First-principles data

Q: What does r2SCAN+rVV10 give for (ethylcyclopentadienyl)(pyrrolyl)ruthenium adsorbed on methylated amorphous SiO2 (a model of SiOCH), with 2.8 Si-CH3 and 1.4 OH per nm² (1.45 nm² cell) (remark: one patch of a glass that a learned potential made; the slab may have a lower form)?
A: The nearest-neighbor distance from the molecule's N to surface H is 1.65 Å and the adsorbate net charge from Bader analysis is 0.07 e.

Q: What does r2SCAN+rVV10 give for tetrakis(dimethylamido)molybdenum adsorbed on β-Si3N4(0001) with surface group densities of 6.0 nm⁻² (OH) and 6.0 nm⁻² (NH) (1.50 nm² surface unit cell) (remark: the slab has a lower form)?
A: The nearest-neighbor distance from the molecule's N to surface H is 1.56 Å, the Δd_max(Mo–N)/d0 upon adsorption is 4 % and the adsorbate net charge from Bader analysis is 0.12 e.